cubic ordered Mg$_{0.5}$Zn$_{0.5}$Y$_2$O$_4$ [F$\bar{4}$3m] was studied in r2SCAN, where its static dielectric constant ε$_0$ equals 14.